DFT results

r2SCAN+rVV10+SOC run on Ru2PtGa3 (P4/mmm, tetragonal), (110) surface plane, 8.6 Å slab finished: E_vac − E_F = 4.99 eV
r2SCAN run on Pd4Cu3In2 (C2/m, monoclinic) finished: mean separation ⟨d⟩ between indium and its 12 closest neighbors = 2.781 Å